Simulation summary

We ran mTASK on Be5Fe [F-43m] (no spin) and found that its N(E) within ~0.4 eV of EF is 0.603 states/eV per atom.

We ran LDA on trigonal Cu1 I1 O6 Sr1 [P-31c] and found that its N(E) within ~0.4 eV of EF is 0.557 states/eV per atom.

When Ti3Ni4Ge4 [Immm] (at 6 GPa) is calculated with SCAN+rVV10 (remark: doubtful: the average over energy may be far from the value at the Fermi level itself, and can even change the other way), the N(E) within ~0.4 eV of EF is 0.522 states/eV per atom.

We ran PBEsol+U+SOC on tetragonal Ca1 Co2 Ge2 [I4/mmm] (with the lattice vectors of GdCo2Ge2) and found that its N(E) within ~0.4 eV of EF is 0.555 states/eV per atom.

When orthorhombic F5 In1 Nb1 [Imma] is calculated with PBEsol, the N(E) within ~0.4 eV of EF is 0.444 states/eV per atom.

We ran PBEsol on monoclinic Ag1 Al1 Sc4 Zn2 [C2/m] (atomic ordering with C2/m symmetry) and found that its N(E) within ~0.4 eV of EF is 0.805 states/eV per atom and its energy relative to the R-3m ordering is 0.588 meV per atom.

We ran HSE12 on monoclinic C1 Ge6 Pb5 [Pm] (with the lattice vectors of Sn5Ge6C) and found that its N(E) within ~0.4 eV of EF is 0.236 states/eV per atom.

We ran r2SCAN on rhombohedral Fe1 Ir2 Zn1 [R-3m] (parallel spins) and found that its N(E) within ~0.4 eV of EF is 0.632 states/eV per atom, its spin polarization near EF is -20.24 % and its max. atomic spin moment ms is 3.156 μB.

When trigonal Hf3 Se5 Te3 Ti1 [P3m1] is calculated with rev-vdW-DF2, the N(E) within ~0.4 eV of EF is 0.318 states/eV per atom.

We ran vdW-DF-cx on cubic Se8 Zn9 [Fm-3m] and found that its N(E) within ~0.4 eV of EF is 0.173 states/eV per atom.

We ran r2SCAN+rVV10 on tetragonal Mo1 Si4 W1 [P4/nmm] and found that its N(E) within ~0.4 eV of EF is 0.087 states/eV per atom.

When Nb7Ni6 μ phase (pressurized to 5 GPa) is calculated with PBEsol, the N(E) within ~0.4 eV of EF is 0.985 states/eV per atom.